r²SCAN+rVV10 predicts that a loss peak (mostly the O-H stretch of hydrogen-bonded OH bonded to Si) in the infrared difference spectrum (after less before, reacting groups only, field normal to the surface, 20 cm-1 line width) of the step O-H* + SiMe3(NEt2) → O-SiMe2(NEt2)* + CH4 on SiO$_{2}$ (amorphous, surface OH: 4.1 nm⁻²) (computational cell 1.5 nm² in area) (remark: not checked against measurements; one small patch, and a learned potential made the glass; the product may have lower forms) has an infrared intensity lost (per cell, as that of one line of the same height) of 12 km/mol.

r²SCAN+rVV10 gives a gain peak (mostly the up-and-down vibration of H bonded to three Mo) in the infrared difference spectrum (after less before, reacting groups only, field normal to the surface, 20 cm-1 line width) of the step H2 → H* + H* (H2 dissociates at a bond to H) on Mo(110) with 0.5 ML O in threefold hollows, (2×1) (computational cell 1.1 nm² in area) (remark: such values missed their lab check in r2SCAN+rVV10; the product may have lower forms) a harmonic wavenumber of 1342 cm-1.

DFT-r2SCAN predicts that an O atom (bonded to 2 In and 2 Zn; 2.53 Å from the defect) at an O vacancy holding one H (charge +1; as H on metal; the missing O was bonded to 2 In and 2 Zn; nearest metals Zn at 2.0 Å, In at 2.1 Å, Zn at 2.1 Å, In at 2.5 Å and Zn at 2.9 Å) in amorphous In-Zn oxide (In:Zn = 1:2) (remark: not checked against measurements; a learned potential made the glass; without the cell's charged background, about 0.2 eV higher per unit of positive charge; with the core hole its sign may differ) has an initial-state O 1s binding-energy shift (relative to its element's mean in the defect-free film) of -0.09 eV and an initial-state O 1s binding-energy shift (relative to the same atom without the defect) of 0.05 eV.

rev-vdW-DF2 predicts that NH$_{2}$(ads) on Ru(0001) at a preadsorbed 1,5-COD coverage of 1.3 nm⁻² (1.59 nm² cell, cod: 1,5-cyclooctadiene) has a net Bader charge on the adsorbate of -0.36 e, a work function change on adsorption of -0.17 eV and a highest harmonic wavenumber of the adsorbate of 3406 cm-1.

DFT-HSE06 predicts that S at the O position paired with an interstitial F atom in monoclinic hafnium oxide (charge 0, spin 1/2, on the O site with 3 Hf at a mean 2.08 Å, about C1 symmetry, nucleus: O with 3 Hf at 2.11 to 2.14 Å and 1 S at 2.24 Å, 2.24 Å from the atom with the most spin) (remark: this charge is never the stable one) has a principal ¹⁷O hyperfine value (smallest in size) of -48.2 MHz, a principal ¹⁷O hyperfine value (middle in size) of -48.8 MHz, a principal ¹⁷O hyperfine value (largest in size) of -176 MHz and a core-polarization part of the isotropic ¹⁷O hyperfine coupling of 36.1 MHz.

rev-vdW-DF2//r²SCAN+rVV10 gives the etch step *NH + HBr(g) → Br (held as an anion, near the surface but with no covalent bond to it) + *NH-H (HBr splitting its H-Br bond) on NH$_{2}$/H-terminated GaN(10$\bar{1}$0) (one NH$_{2}$ per surface Ga, one H per surface N) (simulation box with 0.99 nm² in-plane area) (remark: not checked against measurements; a barrierless path may exist; a higher saddle may lie on the way; a lower path may exist; the saddle covers only a later part of the step; the saddle may be that of another motion) a transition-state energy (relative to the separated reactants) of 0.58 eV and an overall barrier (largest rise from any state to a later one) of 2.16 eV.

DFT-r2SCAN gives Al at the Si position paired with P at the Si position in 3C-silicon carbide in F$\bar{4}$3m, #216 (3C polytype, charge 0, Cs symmetry, atom: the defect's P, with 4 C as neighbours) an on-site force constant (stiffest axis, with all other atoms held) of 32.8 eV/Å², an on-site force constant (middle axis, with all other atoms held) of 29.6 eV/Å² and an on-site force constant (softest axis, with all other atoms held) of 29.3 eV/Å².

r²SCAN + one-dimensional multiphonon theory with HSE06 coupling gives Ge at the Si position paired with Hf at the Si position in β-silicon nitride in P6$_{3}$/m, #176 (μ$_{tot}$(q = 0) = 0 μB, μ$_{tot}$(q = -1) = 1 μB) (remark: one charge is never the lowest (negative U); the pair isn't bound at some charges; such values missed their lab check badly, and real capture can be far faster) a direct multiphonon capture cross-section at 300 K (electron capture at charge 0) of 4.8e-14 cm².